Simulation summary

DFT (r2SCAN) run on WCo4NiSi9 (space group R3m), neutral Ni interstitial, 45-atom cell finished: density of states within about 0.4 eV of the Fermi level = 0.304 states/eV per atom
DFT-PBEsol run on HfTiC2, thin film exposing the (100) face, ~10 Å thick ({110} of the parent cubic lattice), outermost Ti replaced by Cr finished: work function = 4.0 eV
DFT-PBEsol run on Y3Si4 (space group Cmcm), Ga substituting for Si (next to 2 Si), 1 in 16 finished: lattice constant a = 3.934 Å, lattice constant b = 10.46 Å, lattice constant c = 13.56 Å, mean distance from the doped site to its 2 nearest neighbours = 2.477 Å, change in volume per atom = 0.488 %
DFT (r2SCAN) run on In3Ga3STe5, neutral Te on the S site (Te_S) in a sheet, 60 atoms per supercell (remark: doubtful) finished: ionization potential = 5.4 eV